{"compound": "monoclinic Au3 Bi2 In1", "space_group": "C2/m", "system": "Mg on the In site (Mg(In)), substitution level 1/6", "method": "r2SCAN", "remark": "doubtful: it includes the strain energy of another functional's geometry", "substitution energy E_sub [eV]": -0.33}
{"compound": "SrHI", "system": "Se substituting for I in a sheet, 1 in 8", "method": "r2SCAN", "substitution energy E_sub [eV]": 1.94}
{"compound": "ScNi2B", "space_group": "P3212", "system": "Cu substituting for Ni, 1 in 18", "method": "HSE06", "remark": "doubtful: it includes the strain energy of another functional's geometry", "substitution energy E_sub [eV]": 0.89}
{"compound": "double perovskite Sr2AlTaO6", "space_group": "Fm-3m", "system": "Pd substituting for Ta, 1 in 4", "method": "LDA", "remark": "doubtful: it includes the strain energy of another functional's geometry", "substitution energy E_sub [eV]": 10.73}
{"compound": "V6MoRu", "space_group": "P4/mmm", "system": "Ta substituting for V (site 1 of 3), 1 in 24", "method": "BEEF-vdW", "remark": "doubtful: it includes the strain energy of another functional's geometry", "substitution energy E_sub [eV]": 0.38}
{"compound": "δ-Pd2Al3", "space_group": "P-3m1", "system": "Sn substituting for Pd, 1 in 18", "method": "mBEEF", "remark": "doubtful: it includes the strain energy of another functional's geometry", "substitution energy E_sub [eV]": 3.29}
{"compound": "trigonal Rb1 S1 Tl1", "space_group": "P3m1", "system": "Te on the S site (Te(S)), substitution level 1/9", "method": "PET-OMat-S+D3(BJ) (machine-learned potential)", "substitution energy E_sub [eV]": 0.36}
{"compound": "LaPtPdIn", "space_group": "P-6m2", "system": "Au substituting for Pt, 1 in 8", "method": "r2SCAN", "substitution energy E_sub [eV]": 0.53}